Calculated properties

Within LAK on r²SCAN geometries, a Ga atom (bonded to 4 O; 3.55 Å from the defect) at interstitial H (charge +1; as a hydroxyl; nearest metals Ga at 2.4 Å, Zn at 2.5 Å, Zn at 2.6 Å, In at 2.9 Å and Zn at 2.9 Å) in a-InGaZnO4 obtained at a quenching rate of 270 K ps⁻¹ (remark: such values missed their lab check; a learned potential made the glass; includes a lasting rearrangement of the glass) is found to have a ⁷¹Ga quadrupolar coupling constant C_Q of 7.9 MHz.